Calculated properties

Task: estimate the r²SCAN+rVV10 result for lone rhenium atom on a free-standing one-layer 1T-HfSe2 membrane with two Se vacancies, one in each face and as near each other as possible (remark: this method missed its lab check; may not be converged; the empty opening is metastable).
Answer: E_b at the lowest-energy site, relative to the free atom (positive = bound) 5.92 eV, transition-state energy for penetration relative to the free atom -4.70 eV, adsorption energy at the most stable site relative to bulk Re, negative if more stable than the bulk 2.04 eV, E_TS for penetration vs. bulk Re 3.26 eV, most favourable site energy, adatom on the perfect sheet taken as zero -2.27 eV and ΔE_TS for passing through the sheet (ref. adatom on pristine sheet) -1.05 eV

Q: What does DFT-r2SCAN give for the interstitial-interstitial B–N complex in Mo (molybdenum) (Im-3m, #229) (108-site cell, d(B–N) = 3.66 Å, 1 host neighbor in common, CN(B–Mo) = 6, CN(N–Mo) = 6) (remark: not checked against measurements; the interaction reaches far, so further shells and periodic images may matter)?
A: The pair binding energy (positive when binding is favorable) is 0.429 eV.

Q: What does PBEsol on rescaled r²SCAN geometries give for the Si-O pair (Si on Ir's site and O off-centre on a vacant Ir site) in Ir (Fm-3m) (108-site supercell, 4.53 Å apart, on lattice sites 3.85 Å apart, sharing no host neighbours, O beside 3 Ir) (remark: the same calculation in r2SCAN missed its lab check on indium's pairs in Cu and Ag; may include binding to the vacancy beside O; the interaction reaches far, so further shells and periodic images may matter)?
A: The pair binding energy (positive when binding is favorable) is -0.115 eV.

Task: estimate the RPBE on rescaled r²SCAN geometries result for the interstitial-interstitial C–H complex in Ru (ruthenium) (P63/mmc, #194) (supercell of 96 sites, d(C–H) = 2.74 Å, 2 host neighbors in common, CN(C–Ru) = 6, CN(H–Ru) = 6) (remark: not checked against measurements).
Answer: pair binding energy (positive when binding is favorable) -0.051 eV

Q: What does r²SCAN+rVV10 give for one Br atom on free-standing graphene with a four-atom hole (one C and its three neighbours) whose 6 rim atoms each carry one H (remark: barely checked against measurements)?
A: The E_b (most stable site, vs. free atom, positive when bound) is 1.33 eV, the adsorption energy referenced to ½ Br2, at the deepest site is -0.17 eV and the energy of the most stable site referenced to the pristine-sheet adatom is -0.59 eV.

Q: What does DFT-r2SCAN give for the Al_Si–C_Ni pair with C off-center in NiSi (nickel monosilicide) (Pnma, #62) (MnP prototype, 96 atoms in the defect-free supercell) (remark: not checked against measurements; may include binding to the vacancy beside C; the interaction reaches far, so further shells and periodic images may matter)?
A: The maximum binding energy among the configurations examined (attraction positive) is 0.290 eV.

Task: estimate the PBEsol on rescaled r²SCAN geometries result for the substitutional-interstitial Mn-N pair (Mn on the Co site) in Co (cobalt) (Fm-3m, #225) (supercell size: 108 sites) (remark: not checked against measurements; the functionals find different magnetic states).
Answer: maximum binding energy among the configurations examined (attraction positive) 0.294 eV

Task: estimate the HSE06+rVV10 on r²SCAN+rVV10 geometries result for lone Sr adatom on a suspended 1H-MoS2 sheet, one layer thick, where the three S columns around one ring are vacant (remark: the same calculation in r2SCAN+rVV10 missed its lab check; a lower state that displaces an atom of the sheet isn't counted).
Answer: E_b at the lowest-energy site, relative to the free atom (positive = bound) 4.75 eV and most favourable site energy, adatom on the perfect sheet taken as zero -3.17 eV